First-principles data

Within r2SCAN+rVV10, Ba3Bi4O12 (Im-3m, cubic) is found to have a density of 7.71 g/cm³, an energy above competing phases of 21 meV/atom, a cohesive energy of 4.50 eV/atom and a states at Fermi level of 0.08 per eV per atom.

GaMo3NZn2 (Fd-3m, cubic) was studied in DFT (r2SCAN), where its magnetic moment equals 0.0 μB/atom.

Within DFT (r2SCAN), CoIn2 (011) (Fddd, orthorhombic) (remark: on (011), O next to In, H to Co) is found to have a barrier to splitting adsorbed H2O in r2SCAN of 0.90 eV, a barrier to splitting gaseous H2O in r2SCAN of 0.62 eV, an energy of H2O's fragments side by side in r2SCAN of -0.30 eV and a transition-state energy for splitting H2O in r2SCAN of 0.622 eV.

grossite (Al4CaO7) was studied in DD-r2SCANH, where its excess of the least direct gap over the band gap by DD-r2SCANH equals 0.00 eV.

Ni_i in In2MgN2 (R-3m, rhombohedral) was studied in the study of a defect (r2SCAN, against HSE06's band edges), where its defect's formation energy in mid-gap, under the growth that favours it equals 2.16 eV and its interstitial's formation energy in mid-gap, from its element equals 1.55 eV.

Within DFT (r2SCAN), GaNb48Si15 (P1, triclinic) is found to have a volume of 17 Å³/atom.

Cu4Pt3 (R-3, rhombohedral) was studied in DFT (r2SCAN), where its density equals 15.18 g/cm³, its energy above competing phases equals 40 meV/atom, its cohesive energy equals 4.79 eV/atom and its states at Fermi level equals 0.58 per eV per atom.

Fe3Ga2Si2 (I4/mmm, tetragonal) was studied in DFT (r2SCAN), where its formation energy equals 0.0 eV/atom.

Within DFT (r2SCAN), Co4FePr (P-6m2, hexagonal) (remark: 4f moments left out) is found to have a largest atomic moment of 2.91 μB, a magnetisation of 1.20 T, a size of the spin polarisation at Fermi level of 54 % and a lead of parallel spins over the best other order of 73 meV per magnetic atom.

Na2PdSe2 (Cmc21, orthorhombic) was studied in the study of doping limits (r2SCAN, against HSE06's band edges), where its n-type doping limit below the conduction-band bottom equals -0.181 eV and its p-type doping limit above the valence-band top equals -0.56 eV.

Within DFT (r2SCAN), AlCoFe2 (Immm, orthorhombic) is found to have a density of 6.94 g/cm³, an energy above competing phases of 51 meV/atom, a cohesive energy of 4.65 eV/atom and a states at Fermi level of 0.57 per eV per atom.

Within DFT (r2SCAN), GaMn (P21, monoclinic) is found to have a formation energy of -0.1 eV/atom.

GeMg2O4 (Fd-3m, cubic) was studied in G0W0 from r2SCAN, where its calculated excess of the least direct gap over the band gap by G0W0, before the exciton equals 0.00 eV.

Within RPBE, CaNb3O6 (Immm, orthorhombic) (compare: elements) is found to have a volume in RPBE of 12.73 Å³ per atom, a formation energy in RPBE of -2.441 eV per atom and a largest moment on an atom in RPBE of 0.15 μB.

Ni6InSi (P4/mmm) was studied in DFT (r2SCAN) (remark: the magnetic order is undecided), where its largest atomic moment equals 0.45 μB, its magnetisation equals 0.00 T, its size of the spin polarisation at Fermi level equals 0.00 % and its lead of parallel spins over the best other order equals -1 meV per magnetic atom.

The (210) surface of HgIn4Te3 (P-43m) was studied in r2SCAN+rVV10, where its surface energy equals 0.4 J/m2.

Within r2SCAN+rVV10, the (010) surface of Cu2ZnGeS4 (Pc) is found to have a semilocal electron affinity of 4.13 eV and a semilocal ionisation energy of 5.28 eV.

Within r2SCAN+rVV10, In2Ga3As3S3 (Pmm2) is found to have a bulk modulus of 46 GPa.

LiAg4Sb (Cmmm) was studied in DFT (r2SCAN), where its magnetic moment equals 0.0 μB/atom.

MnTiO3 (R3c) was studied in r2SCAN+U, where its shear modulus equals 76 GPa and its Young's modulus equals 198 GPa.

Within DFT (r2SCAN), the (101) surface of MgIn2O4 (Imma) is found to have a surface energy of 1.6 J/m2.

TiTaSe4 (P2/m) was studied in r2SCAN+rVV10, where its depth of a free layer's highest filled level below the vacuum's equals 5.07 eV, its step in the vacuum level across a free layer equals 0.00 eV, its calculated excess of a free layer's band gap over the crystal's equals 0.00 eV, its net moment of a free layer equals 0 μB per nm² and its exfoliation energy equals 22.7 meV/Å².

Within DFT (r2SCAN), CrSiTe3 (R-3, rhombohedral) is found to have a formation energy of -0.3 eV/atom.

Ir2O9Sr3 (R-3c, rhombohedral) was studied in hybrid DFT (HSE06), where its calculated least direct gap equals 2.24 eV.

scheelite SrWO4 (I41/a) was studied in r2SCAN+rVV10, where its elongation of the equilibrium shape equals 1, its flatness of the equilibrium shape equals 1.156, its share of the equilibrium shape on its main form of face equals 37 %, its mean surface energy of the equilibrium shape equals 0.79 J/m², its formation energy of a 5 nm particle equals -2.832 eV per atom and its sphericity of the equilibrium shape equals 0.94.

Within r2SCAN+U, O3ScV (Ibca, orthorhombic) is found to have a bulk modulus of 195 GPa.

YZnGa (P63/mmc) was studied in DFT (r2SCAN), where its shear modulus equals 62 GPa and its Young's modulus equals 147 GPa.

ordered In0.75Al0.25As (P-43m, cubic) was studied in derived from HSE06, and from the study of doping limits (r2SCAN+rVV10, against HSE06's band edges), where its span between the two doping limits equals 2.17 eV.

Within GW (G0W0 from r2SCAN), CaAl2O4 (P21/c) (start: r²SCAN) is found to have a calculated band gap of 7.6 eV.

Within r2SCAN+rVV10, Ga2AlAsTe3 (Pc) is found to have a density of 5.23 g/cm³, an energy above competing phases of 19 meV/atom and a cohesive energy of 3.34 eV/atom.

La2N3Ti (Immm, orthorhombic) was studied in DFT (r2SCAN), where its bulk modulus equals 148 GPa.

C2Mo3 (R-3c, rhombohedral) was studied in DFT (r2SCAN), where its density equals 8.86 g/cm³, its energy above competing phases equals 75 meV/atom, its cohesive energy equals 6.49 eV/atom and its states at Fermi level equals 0.75 per eV per atom.